Computed values

Task: estimate the DFT-PBEsol result for PbRu2O6 (space group P-31m).
Answer: bulk modulus 96 GPa

Q: What does DFT-PBEsol give for Sc4AgCu (space group P4/mmm)?
A: The transverse speed of sound in a polycrystal is 2.580 km/s and the elastic Debye temperature is 316.1 K.

Task: estimate the DFT-r2SCAN result for BaAu2GeSn (space group P4/nmm).
Answer: density of states within about 0.4 eV of the Fermi level 0.412 states/eV per atom

Task: estimate the DFT-r2SCAN result for Ir substituting for Y in Y2C3N6 (space group P-1) (1 in 6).
Answer: substitution energy 8.96 eV

Q: What does DFT-PBEsol give for the La2NiGa10(101) surface (space group I4/mmm) (4.2 Å thick layer)?
A: The work function is 4.02 eV.

Q: What does r2SCAN-L give for neutral interstitial aluminum in IrAl5 (space group I4/mcm) (Ir-rich environment, 24 atoms per supercell) (remark: doubtful: it includes the strain energy of another functional's geometry)?
A: The formation energy is 1.83 eV.

Q: What does DFT-r2SCAN give for hafnium on the titanium site (next to 4 Co, 6 Ti and 4 W) in Ti4WCo3 (space group P4/mmm) (on 1 of 16 sublattice sites)?
A: The density of states within about 0.4 eV of the Fermi level is 0.964 states/eV per atom.

Q: What does r2SCAN+D3(BJ) give for Nb substituting for Mo in MoOCl4 (space group I4) (1 in 4)?
A: The computed widest gap near the Fermi level is 1.412 eV and the computed gap between filled and empty levels is 0.000 eV.